Formula & Symmetry & Case & Theory & Result \\
\hline
orthorhombic GaAlN$_2$ & Pmn2$_1$ & - & PET-OMat-S (machine-learned potential) & θ$_D$ from elastic constants 744.2 K \\
cubic NiHg$_4$ & Im$\bar{3}$m & pressurized to 3 GPa & DFT-PBEsol & calculated band gap E$_g$ 0.00 eV \\